Compound  Case  Theory  Result
an isolated pair of neutral Sr and Tl atoms  lowest electronic state found, positive if the Tl end is positive  scalar-relativistic r2SCAN  electric dipole moment μ(r = 2.4 Å) -3.47 D; electric dipole moment μ(r = 2.6 Å) -4.22 D; electric dipole moment μ(r = 2.8 Å) -4.86 D; electric dipole moment μ(r = 3 Å) -2.12 D
gaseous Cu(hfac)2(OMe2)  hfac: hexafluoroacetylacetonato  PBE0-D3(BJ)  permanent dipole moment 2.60 D; HOMO level -7.84 eV; computed HOMO/LUMO gap, ΔE_H-L 4.81 eV; zero-point vibrational energy 569.3 kJ mol⁻¹; standard entropy S° at 298 K 834 J/(mol K); harmonic frequency of the mode with the highest IR intensity 1239 cm-1
gaseous ZnEt2(NCMe)  NCMe: acetonitrile  PBE0-D3(BJ)  permanent dipole moment 5.71 D; HOMO level -5.86 eV; computed HOMO/LUMO gap, ΔE_H-L 5.26 eV; zero-point vibrational energy 458.5 kJ mol⁻¹; standard entropy S° at 298 K 507 J/(mol K); harmonic frequency of the mode with the highest IR intensity 3016 cm-1
gaseous CHF2CHF2  name: 1,1,2,2-tetrafluoroethane  ωB97M-V without VV10//ωB97X-D3(BJ)  permanent dipole moment 0.00 D; electronic contribution to the mean static polarizability 4.63 Å³
gaseous GeMe3(SMe)  -  PBE0-D3(BJ)  permanent dipole moment 1.94 D; HOMO level -6.36 eV; computed HOMO/LUMO gap, ΔE_H-L 6.03 eV; zero-point vibrational energy 391.4 kJ mol⁻¹; standard entropy S° at 298 K 436 J/(mol K); harmonic frequency of the mode with the highest IR intensity 842 cm-1
gaseous BCl2(PH3)  name: dichloro(phosphine)boron  ωB97M-V without VV10//ωB97X-D3(BJ)  permanent dipole moment 4.35 D
gaseous RhH(CH3O)Cl(CO)  -  ωB97X-D3(BJ)  total dipole moment 2.70 D
gaseous V(OiPr)4  -  PBE0-D3(BJ)  permanent dipole moment 1.64 D; HOMO level -6.06 eV; computed HOMO/LUMO gap, ΔE_H-L 4.58 eV; zero-point vibrational energy 1032.2 kJ mol⁻¹; standard entropy S° at 298 K 684 J/(mol K); harmonic frequency of the mode with the highest IR intensity 1016 cm-1
gaseous In(mmp)  mmp: 1-methoxy-2-methyl-2-propoxo  PBE0-D3(BJ)  permanent dipole moment 2.91 D; HOMO level -6.12 eV; computed HOMO/LUMO gap, ΔE_H-L 5.10 eV; zero-point vibrational energy 414.5 kJ mol⁻¹; standard entropy S° at 298 K 427 J/(mol K); harmonic frequency of the mode with the highest IR intensity 1007 cm-1
free pair of neutral iron and lanthanum atoms  lowest state identified, negative values mean the lanthanum end is negative  scalar-relativistic r2SCAN  electric dipole moment μ(r = 1.3 Å) 3.76 D; electric dipole moment μ(r = 1.4 Å) 3.99 D; electric dipole moment μ(r = 1.5 Å) 4.08 D; electric dipole moment μ(r = 1.6 Å) 4.11 D; electric dipole moment μ(r = 1.8 Å) 4.14 D; electric dipole moment μ(r = 2 Å) 3.19 D
gaseous FeO  name: iron monoxide  ωB97M-V without VV10//ωB97X-D3(BJ)  permanent dipole moment 5.71 D
gaseous HfCp2F  name: bis(cyclopentadienyl)fluorohafnium  ωB97M-V without VV10//ωB97X-D3(BJ)  permanent dipole moment 2.36 D
gaseous ScCp3  -  PBE0-D3(BJ)  permanent dipole moment 0.00 D; HOMO level -5.31 eV; computed HOMO/LUMO gap, ΔE_H-L 3.80 eV; zero-point vibrational energy 664.6 kJ mol⁻¹; standard entropy S° at 298 K 475 J/(mol K); harmonic frequency of the mode with the highest IR intensity 808 cm-1
gaseous Sc((CH3)3CNH)Cl2  -  ωB97X-D3(BJ)  total dipole moment 5.06 D
gaseous YCl2(NEtMe)  -  PBE0-D3(BJ)  permanent dipole moment 3.50 D; HOMO level -6.64 eV; computed HOMO/LUMO gap, ΔE_H-L 4.52 eV; zero-point vibrational energy 292.6 kJ mol⁻¹; standard entropy S° at 298 K 440 J/(mol K); harmonic frequency of the mode with the highest IR intensity 367 cm-1
gaseous BF3(AsH3)  -  PBE0-D3(BJ)  permanent dipole moment 1.21 D; HOMO level -8.31 eV; computed HOMO/LUMO gap, ΔE_H-L 7.79 eV; zero-point vibrational energy 92.8 kJ mol⁻¹; standard entropy S° at 298 K 375 J/(mol K); harmonic frequency of the mode with the highest IR intensity 1462 cm-1
free pair of neutral sodium and xenon atoms  lowest state identified, negative values mean the xenon end is negative  scalar-relativistic r2SCAN  electric dipole moment μ(r = 1.2 Å) 3.19 D; electric dipole moment μ(r = 1.3 Å) 3.02 D; electric dipole moment μ(r = 1.4 Å) 2.91 D; electric dipole moment μ(r = 1.5 Å) 2.89 D; electric dipole moment μ(r = 1.6 Å) 2.95 D; electric dipole moment μ(r = 1.8 Å) 3.22 D
gaseous Ru(C4H6)(CO)  name: (butadiene)(carbonyl)ruthenium  ωB97M-V without VV10//ωB97X-D3(BJ)  permanent dipole moment 2.93 D
free pair of neutral yttrium and rhenium atoms  lowest state identified, negative values mean the rhenium end is negative  scalar-relativistic r2SCAN  electric dipole moment μ(r = 1.4 Å) -0.76 D; electric dipole moment μ(r = 1.5 Å) -1.28 D; electric dipole moment μ(r = 1.6 Å) -1.84 D; electric dipole moment μ(r = 1.8 Å) -4.71 D; electric dipole moment μ(r = 2 Å) -3.54 D; electric dipole moment μ(r = 2.2 Å) -4.10 D
gaseous S(OMe)2  name: dimethoxosulfur  ωB97M-V without VV10//ωB97X-D3(BJ)  permanent dipole moment 1.23 D
gaseous Hf(CH3)(NH2)Cp2  -  ωB97X-D3(BJ)  total dipole moment 1.61 D
gaseous SiH(OMe)3  -  PBE0-D3(BJ)  permanent dipole moment 1.27 D; HOMO level -8.22 eV; computed HOMO/LUMO gap, ΔE_H-L 8.08 eV; zero-point vibrational energy 360.3 kJ mol⁻¹; standard entropy S° at 298 K 430 J/(mol K); harmonic frequency of the mode with the highest IR intensity 1148 cm-1
gaseous Ir(nacnac)3  nacnac: N,N'-dimethyl-2,4-pentanediiminato  PBE0-D3(BJ)  permanent dipole moment 0.00 D; HOMO level -4.64 eV; computed HOMO/LUMO gap, ΔE_H-L 4.42 eV; zero-point vibrational energy 1549.8 kJ mol⁻¹; standard entropy S° at 298 K 788 J/(mol K); harmonic frequency of the mode with the highest IR intensity 1570 cm-1
an isolated pair of neutral Ti and Os atoms  lowest electronic state found, positive if the Os end is positive  scalar-relativistic r2SCAN  electric dipole moment μ(r = 1.3 Å) -3.97 D; electric dipole moment μ(r = 1.4 Å) -3.82 D; electric dipole moment μ(r = 1.5 Å) -3.70 D; electric dipole moment μ(r = 1.6 Å) -3.66 D; electric dipole moment μ(r = 1.8 Å) -3.82 D
free pair of neutral boron and copper atoms  lowest state identified, negative values mean the copper end is negative  scalar-relativistic r2SCAN  electric dipole moment μ(r = 0.35 Å) -2.04 D; electric dipole moment μ(r = 0.4 Å) -2.44 D; electric dipole moment μ(r = 0.45 Å) -2.80 D; electric dipole moment μ(r = 0.5 Å) -2.69 D; electric dipole moment μ(r = 0.6 Å) 0.01 D; electric dipole moment μ(r = 0.7 Å) -0.03 D
gaseous GaC2H9N2, the monomer of Ga2(C2H7N2)2H4 (C2H7N2 has SMILES CN(C)[NH-])  from the crystal with space group Cc, 2 formula units per primitive cell  rev-vdW-DF2  permanent dipole moment 1.27 D; lowest harmonic vibrational frequency 64 cm-1
gaseous CO2  name: carbon dioxide  ωB97M-V without VV10//ωB97X-D3(BJ)  permanent dipole moment 0.00 D
gaseous TiCl(NMe2)  name: chloro(dimethylamido)titanium  ωB97M-V without VV10//ωB97X-D3(BJ)  permanent dipole moment 4.49 D
gaseous VCl2  name: vanadium dichloride  ωB97M-V without VV10//ωB97X-D3(BJ)  permanent dipole moment 0.00 D
gaseous MgHCl  -  PBE0-D3(BJ)  permanent dipole moment 1.58 D; HOMO level -8.28 eV; computed HOMO/LUMO gap, ΔE_H-L 7.23 eV; zero-point vibrational energy 16.6 kJ mol⁻¹; standard entropy S° at 298 K 240 J/(mol K); harmonic frequency of the mode with the highest IR intensity 318 cm-1
gaseous GaCl3(NCMe)  NCMe: acetonitrile  PBE0-D3(BJ)  permanent dipole moment 9.51 D; HOMO level -8.34 eV; computed HOMO/LUMO gap, ΔE_H-L 7.09 eV; zero-point vibrational energy 133.7 kJ mol⁻¹; standard entropy S° at 298 K 430 J/(mol K); harmonic frequency of the mode with the highest IR intensity 429 cm-1
gaseous La(EtCp)3  -  PBE0-D3(BJ)  permanent dipole moment 0.47 D; HOMO level -5.75 eV; computed HOMO/LUMO gap, ΔE_H-L 4.86 eV; zero-point vibrational energy 1101.3 kJ mol⁻¹; standard entropy S° at 298 K 668 J/(mol K); harmonic frequency of the mode with the highest IR intensity 779 cm-1